Relaxed structures from a DFT study of Al on Si's site next to interstitial Na in SiO2 (P3221)

They can include metastable forms, forms that only their symmetry keeps from distorting, and reference structures, such as a clean host or a free molecule. Many lattices were held, and may come from another functional. Learned potentials proposed many of the starting structures, and made any amorphous part.

A supercell with the defect (1 Al, 1 Na, 96 O and 47 Si atoms, charge -1, net moment 1 μB), relaxed in HSE06:
145
Lattice="-12.2981 4.2602 0 -2.4596 -12.7805 0 7.3788 4.2602 10.8321" pbc="T T T"
Si -8.558 2.196 0.013
Si -6 -2.018 0.058
Al -10.912 -1.692 0.051
O -2.042 -6.558 0.304
Na -12.593 -3.924 0.413
O -12.148 -6.158 0.571
O -9.303 -1.547 0.636
O -11.985 2.497 0.615
O -4.656 -10.305 0.657
O -7.105 -6.075 0.675
O -4.547 -1.687 0.677
O -7.118 2.474 0.677
O -2.26 -11.233 1.114
O -4.606 -6.765 1.138
O -9.618 -6.741 1.083
O -4.651 1.723 1.114
O -2.115 -2.456 1.205
O -9.561 1.712 1.175
O -6.957 -2.518 1.252
O -12.047 -2.007 1.309
Si -11.062 -6.519 1.737
Si -3.648 -10.792 1.816
Si -6.044 -6.527 1.804
Si -8.456 -2.198 1.795
Si -3.572 -2.232 1.841
Si -11.019 1.99 1.806
Si -6.081 1.983 1.806
Si -1.297 -6.141 1.866
O -1.554 -7.749 2.443
O -9.086 -3.585 2.357
O -4.117 -3.62 2.432
O -11.494 -7.863 2.491
O -6.541 -7.898 2.496
O 0.726 -3.594 2.511
O -6.559 0.616 2.503
O -1.747 0.686 2.562
O -11.048 -5.26 2.744
O -3.407 -9.601 2.854
O -5.98 -5.381 2.939
O 1.382 -1.108 2.927
O -5.987 3.135 2.927
O -3.525 -1.157 3.046
O -8.358 -1.204 3.077
O -1.018 -5.453 3.408
Si -2.495 -8.442 3.526
Si -10.081 -4.177 3.472
Si -7.534 -8.511 3.608
Si -5.039 -4.249 3.589
Si -9.988 4.261 3.618
Si -7.473 -0.017 3.676
Si -2.656 0.021 3.708
Si -0.096 -4.213 3.764
O -8.497 -7.369 4.205
O -3.508 -7.377 4.189
O -5.948 -3.094 4.248
O -10.993 -3.047 4.154
O -8.427 1.124 4.292
O -3.643 1.126 4.336
O 1.375 1.137 4.261
O -1 -3.024 4.386
O -9.217 -4.895 4.629
O -1.649 -9.13 4.731
O -4.118 -4.877 4.754
O -9.056 3.618 4.765
O -4.213 3.63 4.807
O 0.978 -4.732 4.875
O -6.532 -0.599 4.855
O -1.706 -0.551 4.878
Si -8.614 -6.21 5.322
Si -3.642 -6.291 5.361
Si 1.302 -6.235 5.36
Si -6.029 -2.015 5.439
Si -8.541 2.249 5.438
Si 1.265 2.269 5.408
Si -1.137 -1.912 5.526
Si -3.697 2.265 5.481
O -7.161 -5.855 5.927
O -9.511 -1.94 5.979
O -4.592 -1.775 6.121
O -7.107 2.496 6.118
O -2.231 2.531 6.083
O 2.696 2.493 6.108
O -2.27 -6.067 6.16
O 0.306 -1.619 6.174
O -4.758 -6.845 6.389
O 0.26 -6.724 6.496
O 0.22 1.756 6.523
O -7.125 6.065 6.508
O -7.042 -2.576 6.565
O 2.738 -2.5 6.583
O -2.128 -2.436 6.687
O -4.672 1.765 6.661
Si -6.184 -6.511 7.041
Si -1.164 -6.541 7.22
Si -8.524 -2.381 7.156
Si -1.208 2.016 7.219
Si 3.746 1.996 7.223
Si -3.598 -2.235 7.306
Si 1.311 -2.233 7.274
Si -6.127 2.014 7.309
O -4.426 4.946 7.595
O -9.02 -3.745 7.849
O -1.597 -7.935 7.902
O -4.097 -3.642 7.914
O 0.761 -3.625 7.862
O 3.273 0.599 7.867
O -1.762 0.667 7.888
O -6.65 0.629 7.96
O -5.961 -5.484 8.261
O 3.771 -5.482 8.267
O -1.071 -5.42 8.378
O -6.066 3.145 8.442
O -1.057 3.13 8.366
O 3.833 3.092 8.405
O 1.431 -1.164 8.471
O -3.581 -1.121 8.47
Si -5.113 4.358 8.945
Si 2.316 -8.544 9.029
Si -5.067 -4.367 8.972
Si -0.155 -4.268 9.02
Si -7.666 -0.085 8.991
Si -0.1 4.223 9.044
Si 2.411 -0.041 9.077
Si -2.652 0.062 9.101
O 1.39 -7.361 9.615
O -6.111 -3.305 9.59
O 3.573 -3.302 9.6
O -6.08 5.483 9.613
O -1.099 -3.142 9.672
O -1.031 5.37 9.673
O 1.505 1.09 9.769
O -3.574 1.114 9.854
O -3.986 3.936 9.959
O -6.763 -0.836 10.131
O -4.182 -4.958 10.18
O 0.774 -4.887 10.186
O 3.392 -0.716 10.156
O -1.616 -0.616 10.151
O 0.828 3.583 10.192
O 5.684 3.68 10.238
Si 1.286 -6.278 10.807
Si -6.227 -2.23 10.757
Si 3.797 -2.167 10.757
Si -1.16 -2.001 10.81
Si 6.222 2.275 10.829
